First-principles data

Formula, Symmetry, Case, Theory, Calculated bandgap [eV], measured
tungsten disulphide, No. 194, +1% equibiaxial strain in (0001), GGA-PBEsol, 0.82, unstrained WS2 (P63/mmc): band gap = 1.35 eV (indirect)